Crystal & Symmetry & Theory & Remark & Magnetic moment [μB/atom] \\
\hline
Zn2MoTc2N6 & Cm & r2SCAN meta-GGA & - & 0.00 \\
GaO & P6_3/mmc & r2SCAN meta-GGA & - & 0.00 \\
LaBi3O6 & P-1 & r2SCAN+rVV10 & - & 0.00 \\
LiV3Se4 & P-43m & r2SCAN meta-GGA & - & 1.00 \\
YInW2N6 & Pbca & r2SCAN+rVV10 & - & 0.00 \\
YC3N5 & Pmmn & r2SCAN+rVV10 & - & 0.00 \\
Sr2MgO2(SO4) & P21 & r2SCAN meta-GGA & - & 0.00 \\
CuO & P4/mbm & r2SCAN meta-GGA & the magnetic order is undecided & 0.24 \\